Calculated properties

r²SCAN run on BaBe2(BO3)2 (space group Fddd) finished: max. polar LO freq. = 1459 cm-1
r²SCAN run on Dy2Be2GeO7 (space group P-421m) finished: max. polar LO freq. = 1026 cm-1
r²SCAN and r²SCAN+rVV10 run on KNdTe4 (space group P4/nbm) finished: max. polar LO freq. = 173 cm-1
r²SCAN run on Sm3Sb5O12 (space group I-43m) finished: max. polar LO freq. = 696 cm-1
r²SCAN+U and HSE06 run on cobalt(II) pyrovanadate (space group C2/m) finished: max. polar LO freq. = 1025 cm-1
r²SCAN and r²SCAN+rVV10 run on Sr3Bi2Te2S4 (space group R-3m) finished: max. polar LO freq. = 287 cm-1
r²SCAN and r²SCAN+rVV10 run on ordered Mg0.4Cd0.6Se (space group I-4m2) finished: max. polar LO freq. = 320 cm-1
r²SCAN run on Mg4SnSi (space group R-3m) finished: max. polar LO freq. = 321 cm-1
r²SCAN run on orthorhombic indium(III) tungstate finished: max. polar LO freq. = 1027 cm-1
r²SCAN+U and HSE06 run on Ti2VO4 (space group Fdd2) finished: max. polar LO freq. = 727 cm-1
r²SCAN and HSE06 run on BaCuP2O7 (space group P-1) finished: max. polar LO freq. = 1251 cm-1
r²SCAN run on GaAl2N3 (space group Cm) finished: max. polar LO freq. = 871 cm-1